Within PBEsol on HSE06 geometries, fluorine on the arsenic site in As1 Ga1 (charge +1, spin 1/2, about Cs symmetry, nucleus: As with 4 Ga at 2.44 to 2.46 Å, 2.45 Å from the atom with the most spin, mean of 2 alike) (remark: this charge is never the stable one; the isotropic part lacks core polarization; in a test radical the isotropic part was over 25% off the all-electron value) is found to have a ⁷⁵As isotropic hyperfine coupling constant a_iso of 46.0 MHz and a b(⁷⁵As) (anisotropic hf term, A∥ = a + 2b) of 15.5 MHz.